Computed values

| crystal | case | functional | density of states within about 0.2 eV of the Fermi level [states/eV per atom] |
|---|---|---|---|
| SbSn | (100)-oriented slab, with a thickness of about 9 Å | DFT (LDA) | 0.440 |